Calculated properties

formula  symmetry  theory  E_form [eV per atom]  measured
Sc2Fe  I4/mcm  PBE  -0.08  -
K4AuTlSn3  Cc  r²SCAN  -0.38  -
α-quartz GeO2  P3121  r2SCAN+D4  -1.80  formation enthalpy = -1.904 eV/atom (hexagonal, 298 K)
Mn₅Ga₃  P4/mmm, #123  r²SCAN  -0.18  -